Calculated properties

1:4:1 amorphous In-Ga-Zn oxide (In:Ga:Zn atomic ratio)
functional: r2SCAN
remark: a learned potential made the glass
fraction of 2-fold coordinated O atoms: 1 %
fraction of 3-fold coordinated O atoms: 76 %
fraction of 4-fold coordinated O atoms: 24 %
fraction of 5-fold coordinated O atoms: 0 %

amorphous InGaZnO4 of low density (5.53 g/cm³)
functional: r2SCAN
remark: a learned potential made the glass
fraction of 2-fold coordinated O atoms: 1 %
fraction of 3-fold coordinated O atoms: 56 %
fraction of 4-fold coordinated O atoms: 43 %
fraction of 5-fold coordinated O atoms: 0 %

non-crystalline Ga-Zn oxide with Ga and Zn in a 5:1 molar ratio
functional: r2SCAN
remark: a learned potential made the glass
fraction of 2-fold coordinated O atoms: 2 %
fraction of 3-fold coordinated O atoms: 85 %
fraction of 4-fold coordinated O atoms: 13 %
fraction of 5-fold coordinated O atoms: 0 %

non-crystalline In-Hf oxide with In and Hf in a 5:1 molar ratio
functional: r2SCAN
remark: a learned potential made the glass; not checked against measurements
fraction of 2-fold coordinated O atoms: 0 %
fraction of 3-fold coordinated O atoms: 34 %
fraction of 4-fold coordinated O atoms: 65 %
fraction of 5-fold coordinated O atoms: 1 %